Calculated properties

DFT (PBE) gives rhombohedral ZnSnO3 (zinc metastannate) [R32, #155] (-3.6% biaxial strain in the (0001) plane, other dimensions held) a mean nearest-neighbour (NN) spacing of 2.007 Å, a min. Zn–1NN distance of 1.992 Å and a d_max from Zn to its first coordination shell of 1.992 Å.
DFT (PBE) predicts that orthorhombic CdSSeSn [Pmm2, #25] (on the lattice of PbSnSSe) has a mean nearest-neighbour (NN) spacing of 2.743 Å and a Cd-site bond length averaged over the 6 nearest neighbours of 3.077 Å.
DFT (PBEsol) gives Pb2ZrTiO6 [P4mm] (-3% biaxial strain in the (001) plane, other dimensions held) a mean nearest-neighbour (NN) spacing of 2.038 Å, a min. Ti–1NN distance of 1.770 Å and a d_max from Ti to its first coordination shell of 1.770 Å.
DFT (PBEsol) gives a nanosheet of OSSn2 (+1% biaxial strain in its plane) a mean nearest-neighbour (NN) spacing of 2.260 Å, an out-of-plane distance between the outermost atoms of 2.754 Å, a min. S–1NN distance of 2.568 Å and a d_max from S to its first coordination shell of 2.618 Å.
DFT (PBE) gives tetragonal ordered Ba0.5Ca0.5TiO3 [P4mm, #99] (on the lattice of BaSrTi2O6) a mean nearest-neighbour (NN) spacing of 2.059 Å and a Ca-site bond length averaged over the 12 nearest neighbours of 2.790 Å.
DFT (PBEsol) gives monoclinic ordered Ga0.5Al0.5P [Cm, #8] (on the lattice of InAlP2) a mean nearest-neighbour (NN) spacing of 2.450 Å and a Ga-site bond length averaged over the 4 nearest neighbours of 2.455 Å.
DFT (PBEsol) gives hexagonal AgAl [P63/mmc, #194] (on the lattice of CoAl) a mean nearest-neighbour (NN) spacing of 2.461 Å and an Ag-site bond length averaged over the 12 nearest neighbours of 2.571 Å.
DFT (PBEsol) gives a nanosheet of SSeZr a mean nearest-neighbour (NN) spacing of 2.589 Å, an out-of-plane distance between the outermost atoms of 3.238 Å, an a-axis length of 3.682 Å, a length of lattice vector b of 6.374 Å and a Zr-site bond length averaged over the 6 nearest neighbours of 2.611 Å.
DFT (PBEsol) predicts that monoclinic SSe3Sn6Te2 [Pm, #6] (on the lattice of Pb6SSe3Te2) has a mean nearest-neighbour (NN) spacing of 2.896 Å and a Sn-site bond length averaged over the 6 nearest neighbours of 3.098 Å.
DFT (PBE) predicts that rhombohedral CSiTaV [R3m, #160] (+2% uniaxial strain along [0001], other dimensions held) has a mean nearest-neighbour (NN) spacing of 2.245 Å, a min. C–1NN distance of 2.034 Å and a d_max from C to its first coordination shell of 2.180 Å.
DFT (PBE) predicts that Li2Sr2PAs [Pmm2] (on the lattice of Li2Ba2PAs) has a mean nearest-neighbour (NN) spacing of 2.852 Å and a Sr-site bond length averaged over the 12 nearest neighbours of 3.457 Å.
DFT (PBEsol) predicts that tetragonal BrPSr [I4mm, #107] (on the lattice of SrPCl) has a mean nearest-neighbour (NN) spacing of 2.615 Å and a Br-site bond distance averaged over the first neighbor shell of 2.403 Å.